Calculated properties

tetragonal Cd1 Pb4 Te5 (space group I4/mmm, tetragonal) by r²SCAN -> CBM effective mass 0.17 mₑ
B2 iron monosilicide by PET-MAD-S 1.6 (machine-learned potential) -> atomic volume 10.1 Å³/atom